{"compound": "interstitial O in amorphous In-Ga-Zn oxide (In:Ga:Zn = 1:2:1)", "system": "at a site where it rests at charge 0 as a peroxide ion, with O bonded to Ga at 1.91 Å, Ga at 2.11 Å, and O bonded to Ga at 1.95 Å, Zn at 2.03 Å, Fermi level at the conduction band minimum, against ½O2", "method": "HSE06 (relaxed in HSE06)", "remark": "a learned potential made the glass; not checked against measurements, and a related check on crystals missed; one site in one model; includes a lasting rearrangement of the glass", "formation energy (charge -1) [eV]": 0.34, "formation energy (charge -2) [eV]": -1.14}
{"compound": "4H-silicon carbide", "system": "substitutional Y impurity at the Si site (Y_Si), 4H polytype, charge 0, spin 1/2, on the quasi-cubic site of Si, about Cs symmetry, nucleus: C with 3 Si at 1.85 to 1.88 Å and 1 Y at 2.23 Å, with the most spin", "method": "hybrid DFT (HSE06)", "isotropic ¹³C hyperfine coupling a [MHz]": 70.8, "axial ¹³C hyperfine coupling b (A∥ = a + 2b) [MHz]": 54.3, "net spin on the atom (in its Voronoi cell) [electrons]": 0.571, "net s spin on the atom (in its PAW sphere) [electrons]": 0.020, "net p spin on the atom (in its PAW sphere) [electrons]": 0.308}
{"compound": "amorphous ternary oxide containing indium and gallium in a mole ratio of 1 to 1", "system": "O atom (bonded to 2 In and 1 Ga at 1.83 to 2.09 Å), sample 1, generated by quenching, no defect introduced", "method": "HSE06 on r²SCAN geometries", "remark": "such values missed their lab check; a learned potential made the glass", "quadrupole coupling C_Q of ¹⁷O [MHz]": 5.18}
{"compound": "subsurface interstitial C under the Si-terminated IrSi(011) surface", "system": "axes b < a < c, 1.3 C atoms/nm², most stable site up to 2.15 Å deep", "method": "rev-vdW-DF2", "remark": "a whole plane shifted sideways, so it may depend on the slab's size", "largest displacement of a host atom [Å]": 0.40, "strain energy of the host lattice [eV]": 1.06}
{"compound": "elementary step *SiH → *H + *Si on Ru(0001)", "method": "harmonic transition-state theory on rev-vdW-DF2", "remark": "this method missed its lab check on barriers", "log10 of the forward rate constant in s⁻¹ (200 °C)": 12.5, "log10 of the forward rate constant in s⁻¹ (300 °C)": 12.6, "log10 of the forward rate constant in s⁻¹ (400 °C)": 12.7, "log10 of the backward rate constant in s⁻¹ (300 °C, per site at unit coverages)": 10.5}
{"compound": "[Bi(NH3)6(H2O)2]3+ in water", "system": "dodecahedral geometry, singlet state", "method": "B3LYP-D4/C-PCM with 12 explicit outer waters", "mean bond length from Bi to ammonia [Å]": 2.563, "mean bond length from Bi to water [Å]": 2.819, "number of hydrogen bonds donated to the outer waters": 12, "number of hydrogen bonds accepted from the outer waters": 2}
{"compound": "perovskite cell of 4 SrTiO3 units with 1 of its titanium atoms replaced by hafnium", "system": "P1 film in (110) orientation, epitaxial strain η = -2%, pseudocubic axes chosen so that a ≤ b, one domain, lattice vectors held fixed, T = 0 K", "method": "DFT (PBEsol)", "remark": "the same calculation in r2SCAN+rVV10 missed its lab check; for one orientation of the dopants; seems to include a switch that may be irreversible; the cell is polar, so this may be a frozen ferroelectric's response; r2SCAN+rVV10 missed a lab check of how strain shifts anatase's soft mode; omits the quantum motion that keeps real SrTiO3 non-polar", "polarization induced by 1 MV/cm (normal to the film, in the softer sense) [μC/cm²]": 33.06, "energy density stored at 1 MV/cm (normal to the film, in the softer sense) [J/cm³]": 2.44}
{"compound": "elementary step SiCl3N(CH3)2* → N(CH3)2* + SiCl3* over the Si termination of C49-TiSi2(021) indexed with a < c < b", "method": "optB88-vdW//rev-vdW-DF2", "remark": "the same calculation in rev-vdW-DF2 missed its lab check; only an estimate, as no saddle converged", "activation barrier from the adsorbed reactant [eV]": 1.70, "energy of the transition state relative to the gas-phase reactant [eV]": 0.90}
{"compound": "isolated Hf adatom on Ni(111)", "method": "r²SCAN+rVV10", "remark": "this method missed its lab check on metal adatoms", "adsorption energy from the free atom (negative if bound) [eV]": -6.633}
{"compound": "Si(111):H with one H on every atop site", "system": "band of the bend of SiH bonded to three Si (6 modes per cell) at the reacting site after the step Si-H* + MoO2Cl2 → Si-MoO2Cl* + HCl, A_cell = 1.2 nm²", "method": "r²SCAN+rVV10", "remark": "the product may have lower forms", "harmonic wavenumber (intensity-weighted mean) [cm-1]": 627, "harmonic wavenumber with D in place of H [cm-1]": 467}
{"compound": "monoclinic niobium ditelluride", "system": "crystal structure from r²SCAN, cell edges b, c, a in order of increasing length", "method": "r²SCAN + SOC + Boltzmann transport with a constant mean free path", "remark": "the same calculation in r2SCAN missed its lab check; without dispersion, so weakly bound layers or chains may lie too far apart; so anisotropic that a polycrystal's value can lie far from the mean", "ordinary weak-field Hall coefficient at 295 K (negative if electron-like) (averaged over directions) [×10⁻¹⁰ m³/C]": 5.26}
{"compound": "single gas-phase pair of neutral Pt and Au atoms", "system": "energies in the center-of-mass system, classical scattering by the repulsive branch of the lowest state identified", "method": "scalar-relativistic Hartree-Fock", "remark": "not checked against measurements", "momentum-transfer cross section (at 100 eV) [Å²]": 5.88, "momentum-transfer cross section (at 300 eV) [Å²]": 3.87, "momentum-transfer cross section (at 1000 eV) [Å²]": 2.31, "momentum-transfer cross section (at 3000 eV) [Å²]": 1.35}
{"compound": "Si0.5Ge0.5(100)-(2×1), with one Cl on each dimer atom", "system": "etch step (*Ge)(*Si)SiCl2 → the surface without it + SiCl2(g) (SiCl2 leaving; once the site has reacted with 1 Cl2), 1.22 nm² cell", "method": "r²SCAN+rVV10", "remark": "includes the strain of a crowded layer; one random arrangement of the alloy", "zero-point correction to the reaction energy (to the separated products) [eV]": -0.09}
{"compound": "a-InGaZnO4", "system": "Zn atom (bonded to 4 O; 3.91 Å from the defect) at an O vacancy (charge +2; the missing O was bonded to 2 Ga and 1 Zn; nearest metals Zn at 1.8 Å, Ga at 2.2 Å, Ga at 2.3 Å, Zn at 2.9 Å and Zn at 3.4 Å)", "method": "DFT (r2SCAN)", "remark": "not checked against measurements; a learned potential made the glass; without the cell's charged background, about 0.2 eV higher per unit of positive charge; with the core hole its sign may differ", "initial-state Zn 1s binding-energy shift (relative to its element's mean in the defect-free film) [eV]": -0.54, "initial-state Zn 1s binding-energy shift (relative to the same atom without the defect) [eV]": -0.18}
{"compound": "InMe3 adsorbed on a free monolayer of WS2", "system": "coverage 0.72 per nm², intact", "method": "r²SCAN+rVV10", "net Bader charge on the adsorbate [e]": -0.02, "vacuum level shift on adsorption [eV]": 0.14}
{"compound": "the gas-phase dissociation SiMe(NEt2) → SiMe + NEt2", "method": "ωB97M-V//ωB97X-D3(BJ)", "remark": "not checked against measurements", "bond dissociation energy at 0 K [eV]": 4.01}
{"compound": "SiO2 (amorphous, dried, strained and exposed Si, free OH: 1.4/nm²)", "system": "C atom (bonded to 3 H and C; one of 3 alike) of intact adsorbed tBuCOOH, coverage 0.69 × 10¹⁴ cm⁻²", "method": "HSE06 ΔSCF on r²SCAN+rVV10 geometries", "remark": "not checked against measurements; one small patch, and a learned potential made the glass; the surface is metastable, as it has a lower form; at best metastable, as a reacted form is lower", "core-level C 1s binding-energy shift (relative to C bonded to 3 H and C in gaseous tBuCOOH) [eV]": 0.54}
{"compound": "CH3NC(CH3)NCH2/CoSi(100) adsorption system (Co/Si-terminated, 6.8 SiCl/nm² preadsorbed)", "system": "lateral cell area: 1.17 nm²", "method": "r²SCAN+rVV10//rev-vdW-DF2", "remark": "the same calculation in rev-vdW-DF2 missed its lab check on clean surfaces; the layer rearranges into a higher form than its reference, and a lower one may exist; an adsorbed state may be short-lived; the layer has a lower arrangement that the search missed; the slab's lower magnetic state isn't used", "adsorption energy (negative if bound) [eV]": -2.17, "change in adsorption energy from the clean surface (positive if weaker) [eV]": 1.24}
{"compound": "GaN (gallium nitride)", "system": "substitutional K impurity at the Ga site (K_Ga), net spin moment: 2 μB for charge 0, 1 μB for charge -1", "method": "hybrid DFT (HSE06)", "remark": "the spin is unsure; such values missed their lab check", "relaxation energy (charge 0, from the geometry of charge -1) [eV]": 0.58, "Huang Rhys factor (charge 0, from the geometry of charge -1)": 16, "effective phonon energy (charge 0, along the 0/-1 configuration coordinate) [meV]": 30, "relaxation energy (charge -1, from the geometry of charge 0) [eV]": 0.62, "Huang Rhys factor (charge -1, from the geometry of charge 0)": 16, "effective phonon energy (charge -1, along the 0/-1 configuration coordinate) [meV]": 32}
{"compound": "BC adsorbed on the Al-terminated (110) surface of γ-TiAl", "method": "RPBE//rev-vdW-DF2", "remark": "the same calculation in rev-vdW-DF2 missed its lab check", "formation energy (against BH3(g), CH4(g) and H2(g)) [eV]": 0.86}
{"compound": "gas-phase reaction Pt(CH3)2(CO)2 → Pt(CO)2 + C2H6", "method": "RPBE//PBE0-D3(BJ)", "remark": "not checked against measurements", "reaction enthalpy at 298 K [kJ/mol]": -45.6}
{"compound": "corundum (aluminum oxide)", "system": "pair made of an O-site vacancy and a substitutional C impurity at the O site (V_O–C_O), charge state 0, C1 symmetry", "method": "RPBE at r²SCAN's lattice", "mean distance from C to 3 Al neighbours (for the defect's C) [Å]": 1.868}
{"compound": "reaction Ir(chd)* → Ir(cyclo[CH2CHCHCHCHCH])* + H* on Ir(111)", "system": "chd: 1,3-cyclohexadiene", "method": "r²SCAN+rVV10//rev-vdW-DF2", "remark": "the same calculation in rev-vdW-DF2 missed its lab check", "activation barrier from the adsorbed reactant [eV]": 0.59}
{"compound": "the intermediate in the aqueous oxidation of the Si-Ge bond of Si(OSiH3)2(GeH3)-GeH3 (a cluster model of SiGe under its native oxide) by peracetic acid", "system": "3 further explicit waters, etchant at 1 mol/L, multistep oxidation; at this point: adduct", "method": "B3LYP-D4/C-PCM", "Si-Ge distance (bond to the leaving group) [Å]": 2.410}